Computed values

crystal; space group; functional; calculated bandgap [eV]
Pd2Sc3SiZn3; P-62m; hybrid DFT (HSE06); 0.00
AlCuZn2; Pmmn; optB86b-vdW; 0.00